DFT results

Ga2InP2As in No. 44; PET-OMAD-S (machine-learned potential); mean atomic volume 22.6 A^3/atom
Ba2HfS4 (barium hafnium sulfide) in No. 139; rSCAN; calculated widest band gap in the vicinity of the Fermi level 1.018 eV; calculated HOMO-LUMO gap 1.018 eV
Nb4NiSi (niobium nickel silicide) in No. 124, Cu substitutional on Ni, on 1 of 4 sublattice sites; DFT-PBEsol; a-axis lattice constant 6.168 Å; c lattice constant 4.933 Å; ⟨d⟩ from the doped site to its 10 NNs 2.591 Å; volume change per atom 0.326 %
GaAlO3 (gallium aluminum oxide) in No. 148, (11-20) facet, film 9.9 angstroms in thickness; revPBE+D3(BJ); ionization potential (IP) 6.95 eV
ordered MoS1.5Se0.5 in No. 11, two-dimensional crystal, 2-layer slab; HSE06@PBE; ionization potential (IP) 5.22 eV
B2 IrGa, Cu substitutional on Ir, on 1 of 16 sublattice sites; DFT-PBEsol; calculated HOMO-LUMO gap 0.000 eV
intermetallic Ni4AuCuSn2 in No. 166; r2SCAN+rVV10; average DOS within approximately ±0.4 eV of the Fermi level 0.519 states/eV per atom
intermetallic CoPd(10-10) slab in No. 164, film 9.1 angstroms in thickness; DFT (r2SCAN); average DOS within approximately ±0.2 eV of the Fermi level 0.745 states/eV per atom; spin polarization near E_F -64.46 %; largest local magnetic moment (spin contribution) 2.121 μ_B
RuNiSi4 (ruthenium nickel silicide) in No. 123, (101) facet, film 6.4 angstroms in thickness; r2SCAN+rVV10; average DOS within approximately ±0.2 eV of the Fermi level 0.369 states/eV per atom
Ba2ZrTaO6 (barium zirconium tantalum oxide) in No. 225; DFT-PBE (remark: doubtful); average DOS within approximately ±0.4 eV of the Fermi level 0.175 states/eV per atom
ordered SnPtS0.5Se3.5 in No. 156; vdW-DF-cx; average DOS within approximately ±0.4 eV of the Fermi level 0.162 states/eV per atom
ordered HgS0.5Se0.5 in No. 156, Sb substitutional on S (site 1 of 2), on 1 of 8 sublattice sites; DFT (r2SCAN); energy of substitution 1.36 eV
intermetallic PdNi3, slab model of the (110) surface, approx. thickness: 8 Å, orientation: {111} (parent cubic basis); DFT (r2SCAN); calculated electronic band gap 0.00 eV
SnPbGe2Se4 in Pm, In substituting for Ge (site 2 of 2), under +2.25% of biaxial strain in the (001) plane (on the ordered crystal's own axes), 1 in 8; rVV10; a-axis lattice constant 4.625 Å; length of lattice vector b 4.242 Å; c lattice constant 11.51 Å; ⟨d⟩ from the doped site to its 3 NNs 2.907 Å; volume change per atom 0.156 %
SnGeSb2Te5(010) slab in No. 8, film 12.4 angstroms in thickness; HSEsol; ionization potential (IP) 4.87 eV
In2ScGaO6 (indium scandium gallium oxide) in No. 146, Si substitutional on Ga, on 1 of 4 sublattice sites; DFT-PBEsol; a-axis lattice constant 5.318 Å; c lattice constant 14.06 Å; ⟨d⟩ from the doped site to its 6 NNs 1.846 Å; volume change per atom -0.853 %
CaGe (calcium germanide) in No. 63, (001) facet, film 3.9 angstroms in thickness; DFT (LDA); mean nearest-neighbour distance 2.702 Å; film thickness measured between the outermost atomic centers 2.087 Å; shortest interatomic distance 2.419 Å
MnFePdSi (manganese iron palladium silicide) in No. 216; MACE-MPA-0 (machine-learned potential); polycrystalline shear modulus in the Voigt-Reuss-Hill approximation 48.86 GPa; VRH Young's modulus 132.7 GPa; c11 189.4 GPa; c12 138.7 GPa; c44 75.62 GPa; VRH Poisson's ratio 0.358
Hf5ZrN6 (hafnium zirconium nitride) in No. 187, W substitutional on Hf (site 3 of 3), dopant: W, 6.67%; DFT-PBE; average DOS within approximately ±0.4 eV of the Fermi level 0.266 states/eV per atom
ordered Ta0.5Nb0.5N(11-20) slab in No. 187, film 7.4 angstroms in thickness; DFT-PBEsol; E_surf 2.90 J/m^2
intermetallic FeCoGaAl in No. 99, Zn substitutional on Ga, on 1 of 8 sublattice sites; DFT-PBE (remark: doubtful); total spin moment m_s of the cell 4.053 μ_B
ordered Sn0.5Ge0.5S0.5Te0.5(010) slab in No. 8, film 8.4 angstroms in thickness; rSCAN; ionization potential (IP) 4.97 eV
MgZnO2 in P-4m2, neutral Zn vacancy, 32-atom cell; r2SCAN+D4; total spin moment m_s of the cell 2 μ_B; largest local magnetic moment (spin contribution) 0.289 μ_B
alpha-PbO2-type stannic oxide(001) slab in No. 60, film 5.2 angstroms in thickness; DFT-PBEsol; electron affinity (EA) 6.39 eV; vs experiment: SnO2 (P42/mnm): electron affinity 4.8 eV
LiNiO2 in C2/m, (100) surface, 9.6 Å film; DFT-PBE; E_surf 1.02 J/m^2
AuGaTe2 (gold gallium telluride) in No. 156, (11-20) facet, film 4.4 angstroms in thickness; optB88-vdW (remark: doubtful: it includes the strain energy of another functional's geometry); E_surf 0.16 J/m^2
HfZrN (hafnium zirconium nitride) in No. 31, (100) facet, film 4.9 angstroms in thickness; r2SCAN+SOC (remark: doubtful: it includes the strain energy of another functional's geometry); E_surf 2.40 J/m^2
ordered Si0.5Ge0.25Sn0.25 in No. 156, In substitutional on Si (next to 1 Ge and 3 Sn), dopant: In, 25%; DFT-PBEsol; average DOS within approximately ±0.4 eV of the Fermi level 0.185 states/eV per atom
graphite (carbon) in No. 194, two-dimensional crystal, thickness 1 layer; r2SCAN+rVV10; lowest Γ-point phonon frequency excluding acoustic modes (imaginary reported as negative) 885.9 1/cm
ordered W0.75Mo0.25S2 in No. 25, P substitutional on S (site 2 of 4), dopant: P, 12.5%; r2SCAN+D3(BJ); a-axis lattice constant 3.188 Å; length of lattice vector b 12.16 Å; c lattice constant 5.510 Å; ⟨d⟩ from the doped site to its 3 NNs 2.408 Å; volume change per atom -0.835 %
TaN (tantalum mononitride), slab model of the (10-10) surface, ≈8 Å thick, Ta → Mo substitution at the outermost Ta sites; DFT-PBEsol; net magnetic moment μ 0.11 μB per atom
Nb2VCN2 in No. 139, neutral N vacancy defect, cell size N_atoms = 30; DFT-PBE; average DOS within approximately ±0.4 eV of the Fermi level 0.553 states/eV per atom